Relaxed structures from a DFT study of an ordered monolayer of the thiol C6H6S (R-SH → RS* + H*, R = phenyl, H* on a surface anion) on bare hexagonal La2O3(0001)

They can include metastable forms, forms that only their symmetry keeps from distorting, and reference structures, such as a clean host or a free molecule. Many lattices were held, and may come from another functional. Learned potentials proposed many of the starting structures, and made any amorphous part.

A slab (12 C, 12 H, 12 La, 18 O and 2 S atoms), relaxed in rev-vdW-DF2 with the first 15 atoms held:
56
Lattice="-5.893 -3.4023 0 0 -6.8046 0 0 0 36" pbc="T T F"
O -1.966 -5.671 1
O -3.93 -2.269 1
O -0.001 -2.269 1
La -3.93 -4.537 1.603
La -0.001 -4.537 1.603
La -1.965 -1.135 1.603
O -3.931 -6.804 3.106
O -0.002 -6.804 3.106
O -1.966 -3.402 3.106
La -1.969 -5.674 4.585
La -3.933 -2.271 4.585
La -0.005 -2.271 4.585
O -3.933 -4.539 5.241
O -0.004 -4.539 5.241
O -1.968 -1.137 5.241
O -1.97 -5.592 7.045
O -5.844 -5.7 7.067
O -4.004 -2.321 7.057
La -5.892 -7.937 7.748
La -3.927 -4.548 7.716
La -1.94 -1.137 7.683
O -3.739 -7.068 8.962
O -0.416 -6.799 9.359
O -2.061 -3.008 9.379
H -4.048 -6.424 9.657
O -4.09 -4.851 10.307
O -5.781 -7.664 10.616
La -4.077 -2.413 10.679
La -1.859 -5.435 10.826
La -0.369 -2.033 10.951
O -2.559 -7.567 11.654
H -2.45 -7.817 12.598
H -4.395 -5.793 12.638
S -5.684 -9.913 12.99
S -2.151 -3.477 12.966
C -4.801 -5.677 13.65
H -4.378 -7.728 14.13
C -5.321 -4.448 14.091
C -4.681 -6.756 14.525
H -1.799 -5.731 14.732
C -2.251 -3.624 14.725
H -2.664 -8.33 15.054
C -2.034 -4.861 15.348
C -5.573 -4.291 15.465
C -2.538 -2.504 15.518
H -0.025 -6.725 15.834
C -4.975 -6.603 15.877
C -5.376 -5.351 16.347
H -4.885 -7.452 16.559
C -2.108 -4.971 16.735
C -2.626 -2.625 16.905
H -1.943 -5.946 17.205
H -5.569 -5.203 17.412
C -2.41 -3.857 17.522
H -2.847 -1.737 17.506
H -2.478 -3.951 18.609

A slab (12 C, 12 H, 12 La, 18 O and 2 S atoms), relaxed in rev-vdW-DF2 with the first 15 atoms held:
56
Lattice="-5.893 -3.4023 0 0 -6.8046 0 0 0 36" pbc="T T F"
O -1.966 -5.671 1
O -3.93 -2.269 1
O -0.001 -2.269 1
La -3.93 -4.537 1.603
La -0.001 -4.537 1.603
La -1.965 -1.135 1.603
O -3.931 -6.804 3.106
O -0.002 -6.804 3.106
O -1.966 -3.402 3.106
La -1.969 -5.674 4.585
La -3.933 -2.271 4.585
La -0.005 -2.271 4.585
O -3.933 -4.539 5.241
O -0.004 -4.539 5.241
O -1.968 -1.137 5.241
O -0.011 -2.198 7.043
O -2.018 -5.692 7.074
O -3.855 -2.322 7.052
La -1.971 -7.926 7.747
La -3.957 -4.552 7.713
La -0.021 -4.545 7.686
O -4.11 -7.046 8.924
O -5.756 -9.852 9.339
O -1.538 -3.417 9.423
H -3.821 -6.437 9.655
O -3.767 -4.87 10.349
O -2.069 -7.659 10.549
La -3.749 -2.444 10.677
La -1.602 -5.466 10.922
La -0.098 -2.006 10.863
O -5.3 -7.628 11.544
H -5.426 -7.783 12.509
S -2.013 -3.282 12.919
S -5.584 -3.252 13.022
H -4.59 -6.015 13.215
C -4.871 -5.652 14.209
C -5.276 -4.324 14.39
C -2.152 -3.299 14.677
H -2.465 -7.976 14.813
H -1.805 -5.424 14.849
H -4.561 -7.577 15.124
C -4.801 -6.526 15.294
C -2.004 -4.497 15.392
C -2.397 -2.108 15.37
C -5.474 -3.849 15.695
H -5.746 -9.608 15.851
C -5.037 -6.059 16.586
C -5.335 -4.71 16.782
C -2.112 -4.496 16.781
C -2.523 -2.12 16.759
H -2.717 -7.986 17.286
H -1.999 -5.437 17.327
H -4.991 -6.746 17.434
C -2.379 -3.31 17.472
H -5.492 -4.323 17.793
H -2.472 -3.316 18.561

A slab (12 C, 12 H, 12 La, 18 O and 2 S atoms), relaxed in rev-vdW-DF2 with the first 15 atoms held:
56
Lattice="-5.893 -3.4023 0 0 -6.8046 0 0 0 36" pbc="T T F"
O -1.966 -5.671 1
O -3.93 -2.269 1
O -0.001 -2.269 1
La -3.93 -4.537 1.603
La -0.001 -4.537 1.603
La -1.965 -1.135 1.603
O -3.931 -6.804 3.106
O -0.002 -6.804 3.106
O -1.966 -3.402 3.106
La -1.969 -5.674 4.585
La -3.933 -2.271 4.585
La -0.005 -2.271 4.585
O -3.933 -4.539 5.241
O -0.004 -4.539 5.241
O -1.968 -1.137 5.241
O -1.957 -5.605 7.062
O -3.93 -2.369 7.091
O -0.021 -2.205 7.07
La -5.818 -7.893 7.69
La -2.044 -7.884 7.693
La -3.935 -4.667 7.804
O -3.932 -6.935 8.869
O -0.321 -5.686 9.819
O -1.69 -2.239 9.861
O -3.929 -4.027 10.287
La -3.918 -8.364 10.748
La -1.81 -4.487 11.182
La -0.17 -1.042 11.186
O -5.512 -6.762 11.644
O -2.398 -6.707 11.802
H -5.513 -6.798 12.629
H -2.361 -7.047 12.73
H -4.15 -4.946 12.897
S -5.471 -9.128 13.255
S -2.01 -2.44 13.351
C -4.52 -4.841 13.925
H -4.001 -6.88 14.397
C -5.085 -3.634 14.369
C -4.364 -5.925 14.788
H -1.562 -4.817 14.968
C -2.053 -2.719 15.098
H -2.47 -7.457 15.57
C -1.797 -3.988 15.639
C -5.35 -3.498 15.741
C -2.327 -1.655 15.971
H -5.726 -9.348 16.115
C -4.681 -5.794 16.139
C -5.128 -4.56 16.615
H -4.563 -6.643 16.816
C -1.832 -4.185 17.019
C -2.372 -1.861 17.349
H -1.642 -5.184 17.422
H -5.336 -4.429 17.68
C -2.126 -3.127 17.883
H -2.585 -7.821 18.011
H -2.162 -3.29 18.963

A slab (12 C, 12 H, 12 La, 18 O and 2 S atoms), relaxed in rev-vdW-DF2 with the first 15 atoms held:
56
Lattice="-5.893 -3.4023 0 0 -6.8046 0 0 0 36" pbc="T T F"
O -1.966 -5.671 1
O -3.93 -2.269 1
O -0.001 -2.269 1
La -3.93 -4.537 1.603
La -0.001 -4.537 1.603
La -1.965 -1.135 1.603
O -3.931 -6.804 3.106
O -0.002 -6.804 3.106
O -1.966 -3.402 3.106
La -1.969 -5.674 4.585
La -3.933 -2.271 4.585
La -0.005 -2.271 4.585
O -3.933 -4.539 5.241
O -0.004 -4.539 5.241
O -1.968 -1.137 5.241
O -2.042 -5.722 7.05
O -5.889 -5.585 7.052
O -3.885 -2.299 7.075
La -5.885 -7.957 7.687
La -3.919 -4.539 7.722
La -1.964 -1.154 7.744
O -1.679 -3.486 8.941
O -4.365 -6.871 9.4
O -0.198 -6.418 9.378
H -2.353 -3.448 9.668
O -3.769 -4.217 10.351
O -2.17 -1.377 10.489
La -5.847 -5.432 10.728
La -2.134 -5.864 10.779
La -4.311 -8.844 10.947
O -0.611 -4.194 11.605
H -0.519 -4.194 12.582
H -2.056 -2.15 12.83
S -0.123 -6.811 12.959
S -3.922 -6.49 12.97
C -1.73 -2.052 13.87
C -0.739 -1.113 14.189
H -5.677 -8.147 14.634
H -3.183 -3.459 14.599
C -4.047 -6.721 14.723
C -2.368 -2.782 14.871
H -2.386 -5.407 15.146
C -5.006 -7.579 15.282
C -0.338 -0.972 15.526
C -3.167 -6.036 15.575
H -5.444 -3.663 15.783
C -2.005 -2.599 16.206
C -0.979 -1.707 16.523
C -5.096 -7.726 16.665
C -3.275 -6.178 16.958
H -2.528 -3.145 16.995
H -5.854 -8.395 17.081
C -4.24 -7.02 17.513
H -2.576 -5.64 17.606
H -0.677 -1.569 17.564
H -4.318 -7.134 18.597

A slab (12 C, 12 H, 16 La, 24 O and 2 S atoms), relaxed in rev-vdW-DF2 with the first 20 atoms held:
66
Lattice="-7.8573 0 0 0 -6.8046 0 0 0 36" pbc="T T F"
O -5.894 -5.671 1
O -1.966 -5.671 1
O -3.93 -2.268 1
O -0.001 -2.268 1
La -3.93 -4.537 1.603
La -0.001 -4.537 1.603
La -5.894 -1.135 1.603
La -1.965 -1.135 1.603
O -5.895 -3.402 3.106
O -1.966 -3.402 3.106
O -3.931 0 3.106
O -0.002 0 3.106
La -5.898 -5.674 4.585
La -1.969 -5.674 4.585
La -3.933 -2.271 4.585
La -0.005 -2.271 4.585
O -3.933 -4.539 5.241
O -0.004 -4.539 5.241
O -5.897 -1.137 5.241
O -1.969 -1.137 5.241
O -3.935 -2.295 6.956
O -0.007 -2.294 6.956
O -5.899 -5.632 7.266
O -1.97 -5.631 7.273
La -3.933 -4.446 7.748
La -0.002 -4.446 7.748
La -5.899 -1.193 7.723
La -1.97 -1.193 7.723
O -5.885 -3.052 9.252
O -1.957 -3.049 9.254
O -3.98 -0.515 9.381
O -0.048 -0.515 9.381
O -7.821 -4.741 10.265
O -3.893 -4.741 10.264
La -5.858 -5.809 10.6
La -1.93 -5.807 10.596
La -3.956 -2.459 10.758
La -0.028 -2.458 10.758
O -5.993 -1.104 11.754
O -2.065 -1.101 11.752
H -5.872 -1.254 12.716
H -1.944 -1.248 12.714
H -4.027 -6.15 12.768
H -0.1 -6.147 12.764
S -5.743 -3.756 12.913
S -1.816 -3.754 12.91
C -4.525 -6.118 13.745
C -0.597 -6.116 13.741
C -5.326 -5.012 14.081
C -1.399 -5.011 14.078
H -7.624 -1.215 14.355
H -3.698 -1.219 14.359
C -4.309 -0.357 14.647
C -0.38 -0.354 14.644
C -5.828 -4.937 15.393
C -1.901 -4.936 15.39
H -6.451 -4.083 15.672
H -2.525 -4.083 15.669
C -4.843 -0.284 15.935
C -0.912 -0.281 15.932
C -5.577 -5.958 16.308
C -1.648 -5.957 16.305
H -4.67 -1.094 16.646
H -0.737 -1.091 16.643
H -5.991 -5.884 17.317
H -2.061 -5.882 17.314

A slab (12 C, 12 H, 16 La, 24 O and 2 S atoms), relaxed in rev-vdW-DF2 with the first 20 atoms held:
66
Lattice="-7.8573 0 0 0 -6.8046 0 0 0 36" pbc="T T F"
O -5.894 -5.671 1
O -1.966 -5.671 1
O -3.93 -2.268 1
O -0.001 -2.268 1
La -3.93 -4.537 1.603
La -0.001 -4.537 1.603
La -5.894 -1.135 1.603
La -1.965 -1.135 1.603
O -5.895 -3.402 3.106
O -1.966 -3.402 3.106
O -3.931 0 3.106
O -0.002 0 3.106
La -5.898 -5.674 4.585
La -1.969 -5.674 4.585
La -3.933 -2.271 4.585
La -0.005 -2.271 4.585
O -3.933 -4.539 5.241
O -0.004 -4.539 5.241
O -5.897 -1.137 5.241
O -1.969 -1.137 5.241
O -3.931 -2.295 6.957
O -0.003 -2.294 6.956
O -5.898 -5.632 7.272
O -1.97 -5.632 7.274
La -3.936 -4.446 7.749
La -0.007 -4.446 7.749
La -5.897 -1.194 7.723
La -1.968 -1.194 7.723
O -5.911 -3.051 9.253
O -1.983 -3.049 9.254
O -7.819 -0.517 9.383
O -3.892 -0.517 9.383
O -3.975 -4.742 10.263
O -0.047 -4.741 10.263
La -5.937 -5.81 10.597
La -2.009 -5.81 10.597
La -7.842 -2.459 10.759
La -3.912 -2.459 10.759
O -5.805 -1.104 11.754
O -1.875 -1.103 11.755
H -5.927 -1.252 12.717
H -1.998 -1.25 12.717
H -7.768 -6.153 12.768
H -3.844 -6.151 12.762
S -6.055 -3.758 12.914
S -2.125 -3.76 12.912
C -7.275 -6.118 13.747
C -3.352 -6.119 13.742
C -6.475 -5.011 14.083
C -2.549 -5.015 14.079
H -4.184 -1.217 14.354
H -0.246 -1.217 14.363
C -3.572 -0.356 14.644
C -7.493 -0.354 14.652
C -5.976 -4.933 15.397
C -2.05 -4.94 15.393
H -5.354 -4.079 15.676
H -1.425 -4.089 15.673
C -6.965 -0.278 15.941
C -3.042 -0.284 15.933
C -6.231 -5.952 16.313
C -2.306 -5.96 16.308
H -3.221 -1.094 16.644
H -7.141 -1.086 16.654
H -5.821 -5.874 17.323
H -1.896 -5.886 17.318

A slab (12 C, 12 H, 16 La, 24 O and 2 S atoms), relaxed in rev-vdW-DF2 with the first 20 atoms held:
66
Lattice="3.9286 6.8046 0 -3.9286 6.8046 0 0 0 36" pbc="T T F"
O -0.001 4.536 1
O -1.966 7.938 1
O 1.963 7.938 1
O -0.001 11.341 1
La -0.001 2.267 1.603
La -1.965 5.67 1.603
La 1.963 5.67 1.603
La -0.001 9.072 1.603
O 1.962 3.402 3.106
O -0.002 6.805 3.106
O 3.926 6.805 3.106
O 1.962 10.207 3.106
La -0.005 4.533 4.585
La -1.969 7.936 4.585
La 1.96 7.936 4.585
La -0.005 11.338 4.585
O -0.004 2.265 5.241
O -1.969 5.668 5.241
O 1.96 5.668 5.241
O -0.004 9.07 5.241
O -1.989 7.949 6.956
O -0.025 11.351 6.956
O 0.03 4.513 7.268
O 1.995 7.915 7.27
La 0.074 2.217 7.749
La 2.039 5.619 7.749
La -2.018 5.696 7.726
La -0.054 9.098 7.724
O -3.635 6.613 9.255
O -1.667 10.014 9.254
O -0.432 7.093 9.383
O 1.536 10.501 9.384
O -0.203 2.331 10.264
O 1.759 5.732 10.264
La -0.149 4.568 10.604
La 1.82 7.968 10.6
La -2.125 8.049 10.76
La -0.162 11.45 10.761
O -1.902 5.733 11.758
O 0.066 9.133 11.755
H -2.094 5.702 12.72
H -0.124 9.1 12.718
H -1.367 3.143 12.76
H 0.593 6.551 12.766
S 1.563 3.438 12.916
S 3.523 6.842 12.916
C -1.095 3.551 13.741
C 0.867 6.956 13.747
C 0.262 3.693 14.082
C 2.224 7.097 14.086
H -1.197 7.183 14.361
H 0.768 10.581 14.351
C -2.11 3.876 14.643
C -0.146 7.281 14.652
C 0.573 4.081 15.398
C 2.539 7.484 15.401
H -0.34 0.791 15.683
H 1.623 4.194 15.682
C -1.785 4.293 15.935
C 0.182 7.697 15.943
C -0.44 4.366 16.312
C 1.527 7.768 16.318
H -2.576 4.54 16.646
H -0.608 7.944 16.656
H -0.173 4.68 17.324
H 1.797 8.081 17.329

A slab (12 C, 12 H, 16 La, 24 O and 2 S atoms), relaxed in rev-vdW-DF2 with the first 20 atoms held:
66
Lattice="-7.8573 0 0 0 -6.8046 0 0 0 36" pbc="T T F"
O -5.894 -5.671 1
O -1.966 -5.671 1
O -3.93 -2.268 1
O -0.001 -2.268 1
La -3.93 -4.537 1.603
La -0.001 -4.537 1.603
La -5.894 -1.135 1.603
La -1.965 -1.135 1.603
O -5.895 -3.402 3.106
O -1.966 -3.402 3.106
O -3.931 0 3.106
O -0.002 0 3.106
La -5.898 -5.674 4.585
La -1.969 -5.674 4.585
La -3.933 -2.271 4.585
La -0.005 -2.271 4.585
O -3.933 -4.539 5.241
O -0.004 -4.539 5.241
O -5.897 -1.137 5.241
O -1.969 -1.137 5.241
O -1.885 -5.736 7.073
O -5.972 -5.629 7.131
O -4.023 -2.326 7.072
O -7.782 -2.221 7.147
La -0.093 -4.45 7.713
La -2.037 -1.232 7.744
La -5.807 -1.042 7.729
La -3.87 -4.626 7.757
O -2.056 -3.467 9.063
O -3.856 -0.027 9.077
O -4.581 -4.184 10.048
O -1.39 -0.873 10.039
O -7.67 -4.757 10.129
O -6.09 -1.319 10.176
La -2.075 -5.563 10.657
La -3.78 -2.125 10.685
La -5.808 -5.828 11.012
La -0.064 -2.465 10.99
O -3.753 -6.801 12.088
O -2.097 -3.426 12.087
S -0.208 -6.744 12.832
S -5.58 -3.424 12.847
H -2.388 -3.609 13.002
H -3.555 -0.074 13.045
C -1.202 -6.494 14.268
H -1.935 -1.725 14.309
H -0.626 -4.422 14.531
C -5.952 -3.365 14.582
H -6.586 -1.296 14.565
C -1.987 -0.74 14.782
H -5.403 -5.431 14.924
C -1.258 -5.236 14.898
C -6.448 -2.192 15.176
C -5.787 -4.512 15.376
C -2.811 -0.533 15.892
C -2.077 -5.041 16.011
H -3.424 -1.358 16.266
C -2.857 -6.087 16.513
H -2.094 -4.06 16.495
C -6.799 -2.178 16.527
C -6.132 -4.488 16.728
H -7.21 -1.262 16.961
H -6.013 -5.394 17.328
C -6.646 -3.326 17.31
H -3.5 -5.925 17.379
H -6.926 -3.314 18.366

A slab (12 C, 12 H, 20 La, 30 O and 2 S atoms), relaxed in rev-vdW-DF2 with the first 25 atoms held:
76
Lattice="-9.8216 3.4023 0 0 -6.8046 0 0 0 36" pbc="T T F"
O -1.966 -5.671 1
O -7.859 -2.269 1
O -3.93 -2.269 1
O -0.001 -2.269 1
O -5.894 1.134 1
La -3.93 -4.537 1.603
La -0.001 -4.537 1.603
La -5.894 -1.135 1.603
La -1.965 -1.135 1.603
La -7.858 2.267 1.603
O -5.895 -3.402 3.106
O -1.966 -3.402 3.106
O -7.859 0 3.106
O -3.931 0 3.106
O -0.002 0 3.106
La -1.969 -5.674 4.585
La -7.862 -2.271 4.585
La -3.933 -2.271 4.585
La -0.005 -2.271 4.585
La -5.898 1.131 4.585
O -3.933 -4.539 5.241
O -0.004 -4.539 5.241
O -5.897 -1.137 5.241
O -1.968 -1.137 5.241
O -7.861 2.265 5.241
O -3.986 -2.327 6.998
O -9.758 1.074 6.988
O -7.891 -2.215 7.055
O -5.87 1.156 7.073
O -1.977 -5.623 7.208
La -3.972 -4.506 7.749
La -1.955 -1.206 7.685
La -9.82 -1.101 7.703
La -5.871 -1.131 7.716
La -7.858 2.302 7.74
O -6.211 -3.139 9.249
O -1.98 -3.099 9.228
O -0.069 -0.504 9.264
O -3.744 -0.416 9.255
O -7.582 0.295 9.434
O -9.781 -1.265 10.249
O -4.062 -4.647 10.375
La -1.995 -5.698 10.479
La -0.043 -2.367 10.685
La -3.871 -2.322 10.721
La -7.72 -2.143 10.82
La -5.951 1.031 10.969
O -5.724 -1.162 11.454
O -1.923 -0.919 11.763
O -7.881 2.415 11.752
H -1.892 -1.313 12.662
H -7.988 2.277 12.72
S -2.003 -3.856 12.863
H -9.794 -2.709 12.859
S -8.441 -0.096 13.123
H -3.457 0.509 13.381
C -3.619 -4.136 13.488
C -4.103 1.349 13.659
H -4.088 -2.041 13.813
C -4.449 -3.073 13.896
C -9.468 -2.571 13.894
C -5.35 1.112 14.237
C -8.836 -1.371 14.272
H -5.706 0.085 14.359
C -5.7 -3.315 14.47
H -0.391 -1.106 14.502
C -6.155 -4.622 14.648
H -6.323 -2.475 14.788
C -9.743 3.231 14.826
H -7.133 1.997 15.096
C -8.517 -1.2 15.634
H -8.039 -0.27 15.954
C -9.414 -3.391 16.171
C -8.807 -2.195 16.568
H -9.636 2.634 16.903
H -8.553 -2.034 17.619

A slab (12 C, 12 H, 20 La, 30 O and 2 S atoms), relaxed in rev-vdW-DF2 with the first 25 atoms held:
76
Lattice="-9.8216 3.4023 0 0 -6.8046 0 0 0 36" pbc="T T F"
O -1.966 -5.671 1
O -7.859 -2.269 1
O -3.93 -2.269 1
O -0.001 -2.269 1
O -5.894 1.134 1
La -3.93 -4.537 1.603
La -0.001 -4.537 1.603
La -5.894 -1.135 1.603
La -1.965 -1.135 1.603
La -7.858 2.267 1.603
O -5.895 -3.402 3.106
O -1.966 -3.402 3.106
O -7.859 0 3.106
O -3.931 0 3.106
O -0.002 0 3.106
La -1.969 -5.674 4.585
La -7.862 -2.271 4.585
La -3.933 -2.271 4.585
La -0.005 -2.271 4.585
La -5.898 1.131 4.585
O -3.933 -4.539 5.241
O -0.004 -4.539 5.241
O -5.897 -1.137 5.241
O -1.968 -1.137 5.241
O -7.861 2.265 5.241
O -3.947 -2.312 6.985
O -9.806 1.11 6.987
O -7.922 -2.244 7.055
O -5.84 1.149 7.062
O -1.964 -5.644 7.349
La -5.888 -1.151 7.703
La -1.972 -1.218 7.709
La -7.857 2.27 7.711
La -3.963 -4.478 7.764
La -9.803 -1.053 7.752
O -1.988 -3.021 9.209
O -6.253 -3.32 9.251
O -4.048 -0.442 9.341
O -7.475 0.046 9.306
O -9.598 2.905 9.425
O -0.005 -4.62 10.251
O -3.998 -4.634 10.36
La -1.984 -5.809 10.503
La -7.883 -2.327 10.668
La -5.886 1.026 10.696
La -3.742 -2.335 10.837
La -0.121 -2.349 10.919
O -1.944 -1.022 11.495
O -5.76 -1.22 11.702
O -7.772 2.256 11.786
H -6.208 -1.162 12.584
H -7.776 2.21 12.766
H -0.05 -6.438 12.855
S -1.92 -4.045 12.851
S -8.327 -0.543 13.219
H -3.864 0.671 13.292
C -3.537 -4.002 13.527
C -4.306 -5.187 13.63
C -9.6 -2.925 13.91
C -4.083 -2.81 14.047
H -3.481 -1.894 14.015
C -5.556 1.63 14.248
C -8.913 -1.776 14.342
H -6.133 0.704 14.341
H -0.704 -1.402 14.43
C -5.346 -2.805 14.65
C -6.09 -3.981 14.755
C -0.178 -0.517 14.804
H -5.749 -1.873 15.058
H -7.066 -3.976 15.245
C -8.678 -1.634 15.722
H -8.169 -0.736 16.084
C -9.736 3.03 16.169
C -9.086 -2.622 16.62
H -0.226 -1.146 16.874
H -8.89 -2.488 17.687

A slab (12 C, 12 H, 20 La, 30 O and 2 S atoms), relaxed in rev-vdW-DF2 with the first 25 atoms held:
76
Lattice="-9.8216 3.4023 0 0 -6.8046 0 0 0 36" pbc="T T F"
O -1.966 -5.671 1
O -7.859 -2.269 1
O -3.93 -2.269 1
O -0.001 -2.269 1
O -5.894 1.134 1
La -3.93 -4.537 1.603
La -0.001 -4.537 1.603
La -5.894 -1.135 1.603
La -1.965 -1.135 1.603
La -7.858 2.267 1.603
O -5.895 -3.402 3.106
O -1.966 -3.402 3.106
O -7.859 0 3.106
O -3.931 0 3.106
O -0.002 0 3.106
La -1.969 -5.674 4.585
La -7.862 -2.271 4.585
La -3.933 -2.271 4.585
La -0.005 -2.271 4.585
La -5.898 1.131 4.585
O -3.933 -4.539 5.241
O -0.004 -4.539 5.241
O -5.897 -1.137 5.241
O -1.968 -1.137 5.241
O -7.861 2.265 5.241
O -7.91 -2.257 7.048
O -3.955 -2.308 6.974
O -9.786 1.093 6.985
O -5.86 1.166 7.064
O -1.974 -5.618 7.36
La -3.99 -4.463 7.736
La -1.959 -1.212 7.718
La -9.772 -1.071 7.744
La -5.889 -1.149 7.719
La -7.872 2.267 7.714
O -6.163 -3.18 9.233
O -7.553 0.103 9.244
O -2.005 -3.018 9.289
O -3.893 -0.5 9.34
O -0.02 -0.489 9.339
O -4.058 -4.653 10.333
O -9.812 -1.23 10.276
La -2.007 -5.721 10.404
La -7.884 -2.41 10.744
La -3.813 -2.376 10.782
La -6.01 1.062 10.755
La -9.817 1.044 10.868
O -7.839 2.209 11.447
O -5.786 -1.209 11.726
O -1.95 -0.906 11.773
H -6.175 -1.254 12.636
H -1.795 -0.819 12.738
S -1.983 -4.017 12.778
H -4.077 0.823 13.171
H -8.771 -3.702 13.288
S -8.321 -0.781 13.339
C -3.569 -3.903 13.526
C -4.432 -5.026 13.579
C -9.401 -3.245 14.06
C -4.001 -2.713 14.149
H -3.337 -1.843 14.164
C -5.668 1.848 14.227
C -9.304 -1.867 14.33
H -6.32 0.968 14.27
H -0.484 -1.734 14.563
C -6.079 -3.764 14.836
C -5.24 -2.651 14.797
C -0.444 -0.663 14.792
H -7.045 -3.71 15.339
H -5.548 -1.72 15.281
C -0.231 -4.758 15.408
H -0.148 -3.697 15.655
C -1.222 -0.13 15.824
C -1.091 -5.577 16.139
H -1.901 -0.769 16.395
H -1.672 -5.148 16.959

A slab (12 C, 12 H, 20 La, 30 O and 2 S atoms), relaxed in rev-vdW-DF2 with the first 25 atoms held:
76
Lattice="-9.8216 3.4023 0 0 -6.8046 0 0 0 36" pbc="T T F"
O -1.966 -5.671 1
O -7.859 -2.269 1
O -3.93 -2.269 1
O -0.001 -2.269 1
O -5.894 1.134 1
La -3.93 -4.537 1.603
La -0.001 -4.537 1.603
La -5.894 -1.135 1.603
La -1.965 -1.135 1.603
La -7.858 2.267 1.603
O -5.895 -3.402 3.106
O -1.966 -3.402 3.106
O -7.859 0 3.106
O -3.931 0 3.106
O -0.002 0 3.106
La -1.969 -5.674 4.585
La -7.862 -2.271 4.585
La -3.933 -2.271 4.585
La -0.005 -2.271 4.585
La -5.898 1.131 4.585
O -3.933 -4.539 5.241
O -0.004 -4.539 5.241
O -5.897 -1.137 5.241
O -1.968 -1.137 5.241
O -7.861 2.265 5.241
O -1.997 -5.713 7.008
O -7.837 -2.295 7.001
O -3.88 -2.275 7.054
O -5.957 1.162 7.056
O -9.811 1.2 7.262
La -3.95 -4.567 7.69
La -0.007 -4.57 7.712
La -5.877 -1.146 7.714
La -1.998 -1.103 7.737
La -7.831 2.338 7.759
O -4.232 0.107 9.218
O -1.981 -3.852 9.338
O -5.663 -3.225 9.26
O -9.769 -2.839 9.339
O -7.8 -0.43 9.4
O -1.894 -1.238 10.214
O -7.885 2.212 10.328
La -2.013 -5.769 10.709
La -3.825 -2.512 10.719
La -7.867 -2.335 10.737
La -9.786 0.981 10.732
La -5.879 1.048 10.758
O -3.965 -4.688 11.449
O -5.707 -1.299 11.719
O -0.061 -4.719 11.833
H -5.866 -1.228 12.686
H -0.112 -4.512 12.791
S -1.864 -1.847 12.972
S -7.849 0.699 13.081
H -2.751 -4.528 13.558
H -9.313 3.144 13.618
C -7.326 2.275 13.657
C -8.259 -3.486 13.866
H -5.244 1.708 13.898
C -5.985 -4.303 14.033
C -2.114 -4.203 14.389
C -1.598 -2.891 14.38
C -7.871 -2.298 14.487
C -5.597 -3.099 14.628
H -8.612 -1.523 14.695
H -4.552 -2.958 14.918
C -6.538 -2.094 14.868
H -6.248 -1.159 15.352
H -2.256 0.72 15.432
C -1.852 -5.068 15.455
C -0.829 -2.466 15.477
H -0.414 -1.455 15.486
C -1.078 -4.638 16.536
C -0.576 -3.333 16.541
H -0.869 -5.314 17.368
H -9.791 0.417 17.382

A slab (12 C, 12 H, 20 La, 30 O and 2 S atoms), relaxed in rev-vdW-DF2 with the first 25 atoms held:
76
Lattice="-9.8216 3.4023 0 0 -6.8046 0 0 0 36" pbc="T T F"
O -1.966 -5.671 1
O -7.859 -2.269 1
O -3.93 -2.269 1
O -0.001 -2.269 1
O -5.894 1.134 1
La -3.93 -4.537 1.603
La -0.001 -4.537 1.603
La -5.894 -1.135 1.603
La -1.965 -1.135 1.603
La -7.858 2.267 1.603
O -5.895 -3.402 3.106
O -1.966 -3.402 3.106
O -7.859 0 3.106
O -3.931 0 3.106
O -0.002 0 3.106
La -1.969 -5.674 4.585
La -7.862 -2.271 4.585
La -3.933 -2.271 4.585
La -0.005 -2.271 4.585
La -5.898 1.131 4.585
O -3.933 -4.539 5.241
O -0.004 -4.539 5.241
O -5.897 -1.137 5.241
O -1.968 -1.137 5.241
O -7.861 2.265 5.241
O -2.006 -5.701 6.997
O -7.837 -2.293 7.001
O -3.873 -2.257 7.09
O -5.973 1.143 7.066
O -9.796 1.163 7.215
La -3.973 -4.559 7.696
La -0.012 -4.59 7.694
La -5.898 -1.142 7.708
La -1.927 -1.09 7.713
La -7.859 2.342 7.804
O -9.761 -2.97 9.156
O -5.625 -3.336 9.26
O -2.179 -3.919 9.385
O -7.712 -0.42 9.439
O -4.356 0.04 9.395
O -1.883 -1.261 10.134
O -7.93 2.185 10.436
La -3.864 -2.379 10.589
La -1.911 -5.797 10.754
La -7.966 -2.332 10.802
La -6.007 0.978 10.809
La -0.005 -2.517 10.861
O -0.069 -4.724 11.569
O -3.972 -4.624 11.771
O -5.766 -1.376 11.77
H -4.019 -4.486 12.739
H -5.914 -1.333 12.74
S -2.011 -1.454 12.844
S -7.978 0.544 13.171
H -9.13 3.158 13.637
C -7.283 2.03 13.793
C -8.074 -3.611 13.934
H -1.158 -3.901 14.083
H -5.351 1.156 14.24
C -5.955 -4.734 14.276
C -2.074 -1.991 14.529
C -7.562 -2.473 14.56
H -8.202 -1.599 14.696
C -5.435 -3.578 14.867
C -1.607 -3.276 14.863
C -6.236 -2.44 15.009
H -4.409 -3.573 15.247
H -2.967 -0.172 15.287
H -5.84 -1.547 15.498
C -2.614 -1.177 15.538
C -1.699 -3.739 16.176
H -1.331 -4.74 16.42
C -2.703 -1.647 16.85
C -2.252 -2.93 17.175
H -3.129 -1.004 17.625
H -2.324 -3.294 18.202
